1. thermal ALD of Ir on Ir(111) from Ir(EtCp)(chd), then O3, doses: 10 Pa for 2 s then 100 Pa for 10 s, with 5 s purges, chd: 1,3-cyclohexadiene: a mean-field microkinetic model on r2SCAN+rVV10//rev-vdW-DF2 (worse than guessing on published processes) (remark: this model missed its lab check; the model has no sink for the precursor's carbon, so any that stays limits growth; no sign that the precursor is stable; saturation is unsure, as dense layers rebuild the surface) upper edge of the ALD window within the scanned range of 50 to 400 °C 400 °C